When CH3NC(CH3)NCH2O* → CH3NC(CH3)NCH2* + O* on Cu(111) is calculated with r2SCAN+rVV10//rev-vdW-DF2 (remark: the same calculation in rev-vdW-DF2 missed its lab check), the activation barrier from the adsorbed reactant is 1.04 eV.
We ran ωB97M-V/SMD//B3LYP-D4 on INT2 for In–N cleavage by H3PO4 in the InN cluster model InCl2(H2O)-NHIn(OH)2(H2O) in aqueous solution (3 further explicit waters, etchant at 1 mol/L, a path on which the metal first binds the new group; at this point: with the bond whole and a new group other than water on the metal) and found that its In-N Wiberg bond order (bond to the leaving group) is 0.41, its intrinsic atomic orbital charge on the central In is 1.28 e and its intrinsic atomic orbital charge on the leaving N is -0.99 e.
When hexafluorobutadiene adsorbed on GaN(0001), with OH on three in four of the top Ga atoms and H2O on the rest (non-dissociative adsorption, θ = 0.95 nm⁻²) is calculated with r2SCAN+rVV10 (remark: the slab has an unscreened polarization field; the surface is metastable, as it has a lower form; at best metastable, as a reacted form is lower in r2SCAN+rVV10), the net Bader charge on the adsorbate is -0.03 e and the vacuum level shift on adsorption is 0.05 eV.
We ran RPBE//r2SCAN+rVV10 on a neutral N atom on Si's site in clean Si(001)-2×1, strained by +3.0% in its plane (2.51 nm² cell) (remark: r2SCAN+rVV10 missed its lab check; a bare dimer is flat rather than buckled in some state; includes a rearrangement of the surface; its electronic state is in doubt; on this stretched face a flat dimer may be lower) and found that its segregation energy from the ninth atomic layer to the third atomic layer (between the dimer rows) (negative if favourable) is -0.10 eV.
When a Ga vacancy near the interface between Al2O3 and GaN(0001) (interface 1 (Al2O3 on Ga-polar GaN(0001)), 0.8 Å into the GaN) is calculated with TASK (remark: one site in one model; a metastable level in HSE06; the defect moves or rebonds away from this site; includes a wider rearrangement of the stack; a broken-symmetry spin state; the same calculation in HSE06 missed its lab check), the transition level above valence band of GaN (+1/0) is 1.49 eV.
When the surface reaction CHCHCHCHCCH_ads → CHCHCH_ads + CHCCH_ads at the Hf/N-terminated (100) surface of HfN is calculated with rev-vdW-DF2 (remark: this method missed its lab check), the activation barrier from the adsorbed reactant is 1.35 eV.
We ran r2SCAN+rVV10 on the reaction Cr* + 3 F* + Hacac(g) → Cr vacancy + CrF2(acac)(g) + HF(g) at a top Cr atom (originally bonded to 5 F) on CrF3(01-12) slab at its fivefold-coordinated site (surface area of 1.27 nm² per cell) (remark: this method missed its lab check on which materials etch; includes a rearrangement of the surface) and found that its overall reaction energy per atom removed is 5.45 eV.
When an O atom (bonded to 1 Ga and 3 Zn; 3.58 Å from the defect) at an O vacancy (charge +2; the missing O was bonded to 4 Zn; nearest metals Zn at 2.2 Å, Zn at 2.6 Å, Zn at 2.8 Å, Ga at 3.1 Å and Zn at 3.3 Å) in amorphous Ga-Zn-O with Ga:Zn = 1:2 is calculated with r2SCAN (remark: such values missed their lab check; a learned potential made the glass; includes a lasting rearrangement of the glass), the quadrupole coupling C_Q of ¹⁷O is 2.13 MHz and the field-gradient asymmetry η is 0.53.
We ran r2SCAN on vacancy-mediated Ir diffusion in Si2Ti (Cmcm) (on the Ti site, paired with a V_Ti, axes a < c < b) (remark: not checked against measurements; activation energies built on it missed their lab check) and found that its migration barrier (along [100]) is 4.08 eV, its upper bound on the migration barrier (within the (010) plane) is 4.62 eV, its upper bound on the migration barrier (in all three dimensions) is 6.14 eV and its top of the highest hop in which the guest moves (above the lowest guest-vacancy pair) is 4.08 eV.
We ran HSE06 on Cl on O's site next to Y on Al's site in alpha-Al2O3 (R-3c) (charge +2, spin 1/2, about C1 symmetry, nucleus: Al with 6 O at 1.84 to 1.96 Å, 1.93 Å from the atom with the most spin) (remark: the isotropic part lacks core polarization) and found that its isotropic ²⁷Al hyperfine coupling a is -16.0 MHz and its axial ²⁷Al hyperfine coupling b (A∥ = a + 2b) is 1.64 MHz.
We ran RPBE on r2SCAN+rVV10 geometries on one Na atom on free-standing graphene with a single C vacancy, at 2% biaxial tension (remark: the same calculation in r2SCAN+rVV10 missed its lab check) and found that its energy relative to an adatom on the pristine sheet (at its deepest site) is -1.07 eV.
When an extra Mn atom in OSG (SiCOH) with a methyl group on every Si (q = +2 e, Fermi level in mid-gap, arithmetic mean over the global-minimum sites of the cells) is calculated with r2SCAN (remark: not checked against measurements; the glass is a bond-switching model), the solution energy (against bulk Mn) is 2.97 eV and the solution energy (against a free Mn atom) is -0.25 eV.